Calculated properties

We ran DD-r²SCAN + one-dimensional multiphonon theory with HSE06 coupling on a Cr-for-Ti substitution in rutile (TiO2) (μ_tot(q = +1) = 1 μB, μ_tot(q = 0) = 2 μB) (remark: a lower electronic state was found; depends on the cell's size; the host also self-traps holes; other routes probably dominate; such values missed their lab check badly, and real capture can be far faster) and found that its direct multiphonon capture cross-section at 300 K (hole capture at charge 0) is 1.7e-17 cm².

We ran r²SCAN + one-dimensional multiphonon theory with HSE06 coupling on a Sb-for-N substitution in wurtzite AlN (space group P6_3mc) (μ_tot(q = +1) = 1 μB, μ_tot(q = 0) = 0 μB) (remark: the carrier changes its orbital on the way; from an extrapolated curve; such values missed their lab check badly, and real capture can be far faster) and found that its direct multiphonon capture cross-section at 300 K (hole capture at charge 0) is 9e-17 cm².

We ran DD-r²SCAN + one-dimensional multiphonon theory with HSE06 coupling on the C-vacancy pair (C(O)–V(O)) in α-Al2O3 (μ_tot(q = 0) = 0 μB, μ_tot(q = -1) = 1 μB) (remark: a lower electronic state was found; such values missed their lab check badly, and real capture can be far faster) and found that its direct multiphonon capture cross-section at 300 K (electron capture at charge 0) is 1.1e-22 cm².

We ran HISS + one-dimensional multiphonon theory with HSE06 coupling on the Hf-vacancy pair (Hf(Ga)–V(O)) in monoclinic Ga2O3 (with the Ga site 6-coordinated by O (⟨d⟩ = 2.00 Å) and the O site 3-coordinated by Ga (⟨d⟩ = 1.87 Å), net spin moment 1 μ_B at q = +2, 0 μ_B at q = +1, q = +2 metastable) (remark: one charge is never the lowest (negative U); the pair isn't bound at some charges; other routes probably dominate; such values missed their lab check badly, and real capture can be far faster) and found that its direct multiphonon capture cross-section at 300 K (electron capture at charge +2) is 4.3e-17 cm².

We ran DD-r²SCAN + one-dimensional multiphonon theory with HSE06 coupling on a C-for-O substitution in zincite (ZnO) (μ_tot(q = +1) = 3 μB, μ_tot(q = 0) = 2 μB) (remark: one charge is never the lowest (negative U); from an extrapolated curve; other routes probably dominate; depends on where the coupling is taken; such values missed their lab check badly, and real capture can be far faster) and found that its direct multiphonon capture cross-section at 300 K (electron capture at charge +1) is 9.6e-18 cm².

We ran HISS + one-dimensional multiphonon theory with HSE06 coupling on Co on Ti's site in tetragonal SrTiO3 (space group I4/mcm) (net spin 4 μB at charge -1 and 3 μB at charge -2) (remark: depends on the cell's size; may include a distortion of the host itself; such values missed their lab check badly, and real capture can be far faster) and found that its direct multiphonon capture cross-section at 300 K (electron capture at charge -1) is 1.7e-17 cm².

When the Pt-S pair (Pt(Si)–S(Si)) in diamond cubic Si (space group Fd-3m) (μ_tot(q = +1) = 1 μB, μ_tot(q = 0) = 2 μB) is calculated with HSE06 + one-dimensional multiphonon theory (remark: the spin is unsure; the carrier changes its orbital on the way; from an extrapolated curve; other routes probably dominate; such values missed their lab check badly, and real capture can be far faster), the direct multiphonon capture cross-section at 300 K (hole capture at charge 0) is 4.1e-22 cm², the direct multiphonon capture cross-section at 450 K (hole capture at charge 0) is 2e-20 cm², the direct multiphonon capture coefficient at 300 K (hole capture at charge 0) is 6.3e-15 cm³/s and the activation energy of the capture cross-section near 300 K (hole capture at charge 0) is 0.25 eV.

We ran DD-r²SCAN + one-dimensional multiphonon theory with HSE06 coupling on a Ti-for-Cd substitution in sphalerite-type CdTe (μ_tot(q = +1) = 1 μB, μ_tot(q = 0) = 2 μB) (remark: other routes probably dominate; such values missed their lab check badly, and real capture can be far faster) and found that its direct multiphonon capture cross-section at 300 K (electron capture at charge +1) is 6.1e-24 cm².